| Compound | Case | Functional | Ionisation energy [eV] |
|---|---|---|---|
| (101̄0) wurtzite SiC surface | 16.1 Å film, hydrogen-capped | r²SCAN | 5.1 |